Computed values

stibnite (S3Sb2), F interstitial defect by DD-RSH-CAM => F–Sb nearest-neighbour bond length for charge +1 1.94 Å, F–Sb nearest-neighbour bond length for charge -1 2.42 Å